Calculated properties

formula  case  method  remark  result
Ge(100)-(2×1) surface with one OH and one H per dimer (all OH on the same side of the dimer row)  etch step (*Ge)2(*GeH)Ge(OH) + HF(g) + HF(g) → (*Ge)(*GeH)GeF(OH) + *GeH + HF(g) (HF breaking the Ge-Ge back bond, with a second HF as the proton's relay), at the Ge initially bonded to O at 1.80 Å and to Ge at 2.44, 2.45 and 2.52 Å, breaking its 2.44 Å bond, 1.28 nm² cell  transition-state theory on HSE06-D3(BJ)//r2SCAN+rVV10  r2SCAN+rVV10 missed its lab check on barriers; the relay never takes the proton  log10 of the rate constant of crossing the barrier in s⁻¹ (from the adsorbed state, 25 °C) -20.1; log10 of the rate constant of crossing the barrier in s⁻¹ (from the adsorbed state, 250 °C) -5.6; log10 of the rate constant of crossing the barrier in s⁻¹ (from the adsorbed state, 600 °C) 2.3
SiO$_2$(101) surface (α-cristobalite) bearing 4.9 OH/nm² as single silanols  reaction O-Fe(C5H5)* + NH3 → O-Fe(NH2)* + CpH (co-reactant's ligand exchange; following O-H* + FeCp2 → O-Fe(C5H5)* + CpH; the grafted Fe is bonded to one O and one OH of the surface), cell cross-section 1.63 nm² parallel to the surface  transition-state theory on rev-vdW-DF2//r2SCAN+rVV10  r2SCAN+rVV10 missed its lab check on barriers; a lower path may exist; the products lie above the transition state  log10 of the rate constant of crossing the barrier in s⁻¹ (from the adsorbed state, 400 °C) 2.7
otherwise H-terminated AlN(0001)  reaction OH* + H* → O* + H2(g) (elimination from an adsorbed fragment; the group's H leaves with the other site's H, and its O atom bonds to that site) at two neighbouring top atoms (Al-OH and Al-H), 0.75 ML H coverage, 1.00 nm² surface cell  transition-state theory on RPBE//r2SCAN+rVV10  not checked against measurements; the surface rearranged as it relaxed  log10 of the rate constant of crossing the barrier in s⁻¹ (from the start of the path, 1100 °C) 10.5; log10 of the rate constant of crossing the barrier in s⁻¹ (from the start of the path, 1350 °C) 10.9; log10 of the rate constant of crossing the barrier in s⁻¹ (from the start of the path, 1600 °C) 11.1
Si(110) with H termination away from the reaction site  reaction Si3H8(g) → Si2H5* + SiH3* (dissociative adsorption) at two top atoms that face each other across a trough (bare Si and bare Si), cell cross-section 1.25 nm² parallel to the surface  transition-state theory on HSE06-D3(BJ)//r2SCAN+rVV10  r2SCAN+rVV10 missed its lab check on barriers  log10 of the rate constant of crossing the barrier in s⁻¹ (from the adsorbed state, 400 °C) 9.2; log10 of the rate constant of crossing the barrier in s⁻¹ (from the adsorbed state, 600 °C) 10.1; log10 of the rate constant of crossing the barrier in s⁻¹ (from the adsorbed state, 800 °C) 10.6; log10 of the rate constant of crossing the barrier in s⁻¹ (from the adsorbed state, 1000 °C) 11.0
(0001)-oriented β-Si$_3$N$_4$ covered by NH$_2$ and NH species at respective areal densities of 6.0 and 6.0 per nm²  etch step (*N)2(*NH)SiH + HF(g) + H2O(g) → (*N)2(*NH)SiF + H2(g) + H2O(g) (HF replacing H, with H2O as the proton's relay), computational cell spanning 1.50 nm² in the surface plane  transition-state theory on HSE06-D3(BJ)//r2SCAN+rVV10  r2SCAN+rVV10 missed its lab check on barriers; a higher saddle may lie on the way  log10 of the rate constant of crossing the barrier in s⁻¹ (from the adsorbed state, 25 °C) -23.3; log10 of the rate constant of crossing the barrier in s⁻¹ (from the adsorbed state, 250 °C) -7.8; log10 of the rate constant of crossing the barrier in s⁻¹ (from the adsorbed state, 600 °C) 0.4
hydroxylated m-HfO$_2$($\bar{1}$11) (2.3 terminal OH nm⁻², 2.3 bridging OH nm⁻²)  reaction Ni(CO)4 → Ni(CO)3* + CO (neutral ligand's displacement), cell cross-section 1.31 nm² parallel to the surface  transition-state theory on rev-vdW-DF2//r2SCAN+rVV10  not checked against measurements  log10 of the rate constant of crossing the barrier in s⁻¹ (from the adsorbed state, 300 °C) 4.3; log10 of the rate constant of crossing the barrier in s⁻¹ (from the adsorbed state, 400 °C) 5.6
(0001) surface of α-Al$_2$O$_3$, hydroxylated with 15.3 bridging OH per nm²  reaction O-H* + Ge(OEt)4 → O-Ge(OEt)3* + EtOH (first ligand exchange), calculated in a cell of 1.37 square nanometers  transition-state theory on HSE06-D3(BJ)//r2SCAN+rVV10  r2SCAN+rVV10 missed its lab check on barriers  log10 of the rate constant of crossing the barrier in s⁻¹ (from the adsorbed state, 100 °C) 8.8; log10 of the rate constant of crossing the barrier in s⁻¹ (from the adsorbed state, 200 °C) 9.6; log10 of the rate constant of crossing the barrier in s⁻¹ (from the adsorbed state, 300 °C) 10.1; log10 of the rate constant of crossing the barrier in s⁻¹ (from the adsorbed state, 400 °C) 10.5